First-principles data

| Formula | Method | Remark | Result |
|---|---|---|---|
| F-43m CdTe(110) on I-42m Zr3GeO8(101) | r²SCAN+rVV10 with HSE06 band edges | - | valence band offset of CdTe with respect to Zr3GeO8 2.67 eV; conduction band offset of CdTe with respect to Zr3GeO8 -1.75 eV |
| La2O3 (0001) [P-3m1] grown on RbErO2 (0001) [R-3m] | r²SCAN+rVV10 | - | work of separation W_sep 0.209 J m-2; minimum interfacial distance 3.31 Å; interface dipole potential 0.373 eV |
| P63/mmc Ti2AlC(0001) on Fm-3m CaF2(111) | r²SCAN+rVV10 | - | minimum interfacial distance 2.23 Å; interface dipole potential 2.43 eV |
| Pm-3m FeCo(110) on P63mc BeO(10-10) | r²SCAN+rVV10 | - | minimum interfacial distance 2.03 Å; interface dipole potential 1.04 eV |
| TiSi2 (010) [Cmcm] grown on LaSb (100) [Fm-3m] | r²SCAN+rVV10 | - | work of separation W_sep 1.65 J m-2; minimum interfacial distance 2.64 Å; work function of TiSi2 minus that of LaSb -0.154 eV |
| ScPt3 (100) [Pm-3m] grown on AgIn5Se8 (001) [P-42m] | r²SCAN+rVV10 | this method failed a lab check: work of separation | work of separation W_sep 1.72 J m-2 |
| ZnSiAs2 (100) [I-42d]/InPO4 (011) [Cmcm] stack | r²SCAN+rVV10 with HSE06 band edges | - | valence band offset of ZnSiAs2 with respect to InPO4 3.33 eV; conduction band offset of ZnSiAs2 with respect to InPO4 0.496 eV |
| junction between GaAs and In0.3125Ga0.6875As (substrate: In0.3125Ga0.6875As(001)) | HSE06 + spin-orbit coupling | - | conduction band offset of In0.3125Ga0.6875As with respect to GaAs -0.236 eV; valence band offset of GaAs with respect to In0.3125Ga0.6875As 0.0753 eV; calculated band gap Eg of GaAs 0.954 eV; calculated band gap Eg of In0.3125Ga0.6875As 0.793 eV |